Computed values

When Y at the Cd position in CdPdF₆ (R3̄) is calculated with DFT-HSE06 (remark: further charges may be stable), the transition level above valence band (+1/0) is 2.98 eV and the transition level below conduction band (+1/0) is 1.10 eV.